Crystal  Symmetry  Theory  Average of the 10 shortest interatomic distances from the Pd site [Å]
Pd3PtGeSi3  Pm  PBEsol  2.670
Pd4SiGe3  Pm  PBEsol  2.708